Simulation summary

According to OFR2, Zr₂TiS₃Se₃ in Cm (remark: doubtful: the gap is so narrow that the bands may be inverted) has a me* of 0.65 mₑ.

According to PBEsol, the (001) surface of K2NiF4 in I4/mmm (13.0 Å film) (remark: not the ground state) has a maximum atom-resolved spin moment of 1.647 Bohr magnetons.

At the HSE06 level, the (001) face of arsenopyrite-type RhSb₂ (6.0 Å slab) (remark: doubtful: it includes the strain energy of another functional's geometry) shows a surface energy of 0.75 J/m².

According to r²SCAN, the (0001) face of YLuO₃ in R3̄ (9.9 Å slab) has an IP of 3.58 eV.